Simulation summary

formula	symmetry	functional	result
TiHg11Mg4Se16	I-42m, #121	r2SCAN+rVV10	volume 28.1 Å³ per atom
WY2Ba3O9	Immm, #71	HSE06	computed least direct gap 3.54 eV; computed band gap with spin-orbit coupling 3.48 eV
La2Pd6P3	P-62m	r2SCAN	net moment 0.00 μB per atom
Pb3Zr5(0001) surface	P6_3/mcm, #193	r2SCAN	work function 3.32 eV